Computed values

The O atom (of those within 4 Å) whose 1s level changes most at an O vacancy holding one H (charge -1; with two electrons trapped on metals) in amorphous InGaZnO4 was studied in HSE06 ΔSCF on r2SCAN geometries (remark: not checked against measurements; a learned potential made the glass; some sites may ionize in a larger cell; some sites aren't minima in HSE06; some sites include a lasting rearrangement of the glass; most sites are probably less stable than at charge +1), where its site-to-site variation (1σ) in the O 1s core-level shift across 47 sites equals 0.52 eV.
The O atom (of those within 4 Å) whose 1s level changes most at an O vacancy holding one H (charge +1) in a-InZnO (In:Zn = 1:5) was studied in HSE06 ΔSCF on r2SCAN geometries (remark: not checked against measurements; a learned potential made the glass; some sites include a lasting rearrangement of the glass), where its site-to-site variation (1σ) in the O 1s core-level shift across 6 sites equals 0.52 eV.
Within HSE06 ΔSCF on r2SCAN geometries, a hydroxyl's O at interstitial H (charge -1; with two electrons trapped on metals) in amorphous 2:1:3 indium-gallium-zinc oxide (remark: a learned potential made the glass; most sites may ionize in a larger cell; most sites include a lasting rearrangement of the glass; most sites are probably less stable than at charge +1) is found to have a site-to-site variation (1σ) in the O 1s core-level shift across 8 sites of 0.47 eV.
The O atom (of those within 4 Å) whose 1s level changes most at interstitial H (charge -1) in amorphous 1:2:1 indium-gallium-zinc oxide was studied in r2SCAN ΔSCF (remark: not checked against measurements; a learned potential made the glass; most sites include a lasting rearrangement of the glass; most sites probably have a lower form), where its site-to-site variation (1σ) in the O 1s core-level shift across 15 sites equals 0.40 eV.